{"formula": "a-InGaZnO4 (low density, 4.75 g/cc)", "case": "In atom (bonded to 5 O at 2.06 to 2.23 Å), no defects, quench #1", "xc": "LAK on r²SCAN geometries", "remark": "such values missed their lab check, which had only other elements; a learned potential made the glass", "quadrupole coupling C_Q of ¹¹⁵In [MHz]": 420}